First-principles data

crystal	system	method	remark	result
a-HfO₂ with an OH site density of 6.7 sites/nm²	diethylzinc adsorbed on a full inhibitor layer of aniline (bound by aniline + OH* → C6H6N* + H2O; 4.2 per nm²), less one molecule per cell,, 1.19 nm² cell, gas at 10 Pa	transition-state theory on ωB97M-V//r²SCAN+rVV10	not checked against measurements; one patch of a glass that a learned potential made; with estimated vibrations	base-10 logarithm of the equilibrium fractional coverage of the intact adsorbate at 250 °C, without reactions -5.2
clean TiN(100)	full inhibitor layer of tris(dimethylamino)(methyl)silane (bound by SiMe(NMe2)3 → SiC7H20N3* + ½ H2), 1.78 nm² cell, 1.1 molecules per nm²	optB88-vdW//r²SCAN+rVV10	r2SCAN+rVV10 missed its lab check on layers' densities and losses; its electronic state is in doubt; this layer may not form	mean ΔE_rxn per molecule -0.92 eV
clean W(110) surface	reaction MoO2(acac)2 → C10H13MoO6* + H* (by C-H scission; MoO2(acac)2 = bis(acetylacetonato)dioxomolybdenum) at a full inhibitor layer of aniline (bound by aniline → C6H6N* + ½ H2; 2.7 per nm²), less one molecule per cell,, 1.48 nm² cell	r²SCAN+rVV10	-	qB(reacting W, TS) from Bader charge analysis 0.23 e; qB(reacting C, TS) from Bader charge analysis -0.22 e; qB(reacting H, TS) from Bader charge analysis -0.09 e
a-SiO₂ with an OH site density of 4.1 sites/nm²	reaction O-[C3H9Si]* + Si(NCO)4 → O-Si(NCO)3* + [C3H9Si]NCO at a full inhibitor layer of (dimethylamino)trimethylsilane (bound by SiMe3(NMe2) + H* → SiC3H9* + C2H7N; 2.8 per nm²), 1.45 nm² cell	optB88-vdW//r²SCAN+rVV10	not checked against measurements; an unconfirmed saddle; one patch of a glass that a learned potential made; the slab has a lower form	TS energy relative to separated reactants 1.56 eV; activation energy from the adsorbed state 2.53 eV
clean Ru(0001) surface	(cyclopentadienyl)tris(dimethylamido)hafnium adsorbed on a full inhibitor layer of benzenethiol (bound by PhSH → C6H5S* + ½ H2; 1.9 per nm²), 1.57 nm² cell	r²SCAN+rVV10	-	shortest H···H distance between the molecule and an inhibitor 2.05 Å; vertical position of the precursor's Hf atom relative to the topmost non-hydrogen atom of the unperturbed layer, positive above 4.1 Å; Bader charge of the adsorbate 0.00 e